{"formula": "amorphous SiO2 with 4.1 F per nm²", "case": "etch step (*O)2SiF2 + HF(g) → (*O)SiF3 + *OH (HF breaking the Si-O back bond), at the Si that starts bonded to F at 1.56, F at 1.58, O at 1.60 and O at 1.61 Å, whose 1.61 Å bond breaks, 1.45 nm² cell", "xc": "r2SCAN+rVV10", "remark": "one patch of a glass that a learned potential made; one site of one small amorphous model; the surface is metastable, as it has a lower form", "Si-F distance at the transition state (a bond that the reaction forms) [Å]": 1.88, "O-H distance at the transition state (a bond that the reaction forms) [Å]": 1.13, "scissile F–H bond length in the transition structure [Å]": 1.25, "scissile Si–O bond length in the transition structure [Å]": 1.77, "lower limit of the transition-state imaginary vibrational frequency [cm-1]": 701}
{"formula": "rutile-phase TiO2 containing 1 Al and 1 Sb in place of Ti atoms per 16 formula units", "case": "lowest arrangement found, stress-free, space group Fmm2", "xc": "r2SCAN+rVV10", "remark": "not checked against measurements", "mean titanium–ligand distance [Å]": 1.953, "d_min of Ti bonds [Å]": 1.878, "effective coordination number of Ti": 6, "largest titanium shift from the ideal position [Å]": 0.10, "mean antimony–ligand distance [Å]": 1.978, "d_min of Sb bonds [Å]": 1.973}
{"formula": "gas-phase reaction BCl2(StBu) → BCl2(SH) + Me2C=CH2", "xc": "r2SCAN-D4//PBE0-D3(BJ)", "remark": "not checked against measurements", "ΔrH(298 K) [kJ mol⁻¹]": 77.5}
{"formula": "SiBr2Cl2/t-WSi2(112) (Si-terminated)", "xc": "r2SCAN+rVV10//rev-vdW-DF2", "remark": "the same calculation in rev-vdW-DF2 missed its lab check on binding energies", "Gibbs adsorption energy within the harmonic approximation at 200 °C and 10 Pa [eV]": 0.80, "Gibbs adsorption energy within the harmonic approximation at 300 °C and 10 Pa [eV]": 1.06, "Gibbs adsorption energy within the harmonic approximation at 400 °C and 10 Pa [eV]": 1.32}
{"formula": "amorphous InGaZnO4 of low density (5.24 g/cm³)", "case": "O atom (bonded to 4 In; 2.99 Å from the defect) at an O vacancy holding two H (charge 0; as two H on metals; the missing O was bonded to 2 In and 1 Ga; nearest metals Ga at 1.8 Å, In at 2.3 Å, In at 2.4 Å, Ga at 3.2 Å and Ga at 3.4 Å)", "xc": "LAK on r2SCAN geometries", "remark": "such values missed their lab check; a learned potential made the glass", "¹⁷O QCC (C_Q) [MHz]": 3.02}
{"formula": "one Na atom on free-standing monolayer 1H-WS2 with a vacancy of one W and three of its S neighbours (cut from the upper face)", "xc": "rev-vdW-DF2 on r2SCAN+rVV10 geometries", "remark": "the same calculation in r2SCAN+rVV10 missed its lab check", "adsorption energy at the most stable site, relative to the isolated atom (positive = bound) [eV]": 2.19, "transition-state energy for penetration relative to the free atom [eV]": -0.49, "energy at the global minimum site vs. adatom on the pristine sheet [eV]": -1.43, "energy relative to an adatom on the pristine sheet at the transition state for passing through [eV]": 0.26}
{"formula": "zinc blende Al0.75Sc0.25N with Y on 16.7% of the cation sites", "case": "stress-free, one quasi-random Al28Sc12Y8N48 cell", "xc": "r2SCAN+rVV10", "V per cation [Å³]": 24.84}
{"formula": "MoSi2", "sg": "#139", "case": "C11b structure, in compression along [001], other stresses relaxed", "xc": "RPBE", "remark": "past the first instability in r2SCAN", "compressive Cauchy stress at a compressive strain of 30% [GPa]": 391.7}
{"formula": "beta-Si3N4", "case": "S_N, 2c (on the threefold axis) N site, charge +1, no free-carrier scattering, 1e20 defects/cm³", "xc": "HSE06 (partly with r2SCAN force constants) + T-matrix and Boltzmann transport", "remark": "the same calculation in r2SCAN missed its lab check on dopants that give free carriers; the defect's scattering is probably a little low; this method makes the pure crystal's conductivity far too high", "300 K lattice thermal conductivity k⊥c [W m-1 K-1]": 92.0, "κL ∥ c at 300 K [W m-1 K-1]": 185}
{"formula": "Si(001) substrate with an Al2O3 overlayer", "case": "interface 1, the upper (001) face of Si against Al2O3", "xc": "TASK", "remark": "one small model of the interface; the same calculation in HSE06 missed its lab check", "ΔEV = EV(Si) − EV(a-Al2O3) [eV]": 1.85, "conduction band edge offset between Si and amorphous Al2O3 (positive when the Si edge is lower) [eV]": 3.27}
{"formula": "InP", "case": "Na_In, in the growth that favours it most, with chemical potentials relative to the elements of -0.8 eV for Na and -0.5 eV for In", "xc": "r2SCAN+rVV10 with HSE06 band edges", "remark": "not checked against measurements", "ΔEf(q = -2) with the Fermi energy at the VBM [eV]": 3.91}
{"formula": "two-HF pathway for W–O cleavage in the WO2(OH)-OWO2OH model of WO3 in aqueous solution", "case": "3 further explicit waters, etchant at 1 mol/L, its parts already together, a path on which the metal first binds the new group", "xc": "r2SCAN-D4/SMD//B3LYP-D4", "remark": "this method missed its lab check; the change with temperature is unreliable; rough, as its top isn't a saddle; the metal has fewer neighbors than in many solids, so may react far more easily than its film; the metal may hold too few waters; ωB97M-V's barriers on metals are below measured ones; forms with a further bridge, which can be much lower, were left out", "log10 of the reaction rate per bond in 1/s from the Eyring equation at 80 °C with the preassociated etchant complex at 1 M": 5.8}